First-principles data

Formula & Space group & System & Theory & Remark & Isotropic ²⁹Si hyperfine coupling a [MHz] & Axial ²⁹Si hyperfine coupling b (A∥ = a + 2b) [MHz] \\
\hline
4H-silicon carbide & - & $\mathrm{P_{Si}}$-$\mathrm{V_{Si}}$ pair, 4H polytype, charge 0, spin 3/2, on the hexagonal site of Si and the quasi-cubic site of Si, about Cs symmetry, nucleus: Si with 4 C at 1.84 to 1.91 Å, 1.84 Å from the atom with the most spin, mean of 2 alike & r²SCAN on HSE06 geometries & the isotropic part lacks core polarization & 10.1 & -0.20 \\
diamond cubic silicon & - & $\mathrm{B_{Si}}$-$\mathrm{Fe_{i}}$ pair, charge 0, spin 3/2, about C3v symmetry, nucleus: Si with 1 B at 2.13 Å, 3 Si at 2.37 to 2.47 Å and 1 Fe at 2.56 Å, 2.56 Å from the atom with the most spin, mean of 3 alike & DD-PBE0 on HSE06 geometries & the isotropic part lacks core polarization & -3.31 & -1.42 \\
beta-silicon nitride & #176 & point defect $\mathrm{Ti_{i}}$, charge +2, spin 1, about S6 symmetry, nucleus: Si with 4 N at 1.70 to 1.77 Å, 2.84 Å from the atom with the most spin, mean of 6 alike & PBEsol on HSE06 geometries & the isotropic part lacks core polarization & -1.54 & -0.73 \\